formula, space group, method, elastic constant (C46) [GPa]
Ca2AlVO5, Cm, r2SCAN+U and HSE06, 8.9